Calculated properties

r²SCAN+rVV10 predicts that wurtzite AlN with Ti on 8.33% of the cation sites and C on 8.33% of the anion sites (stress-free, one quasi-random Al44Ti4C4N44 cell) has a density of 3.332 g/cm³, an effective polar phonon frequency (perpendicular to c) of 667 cm-1 and an effective polar phonon frequency (along c) of 589 cm-1.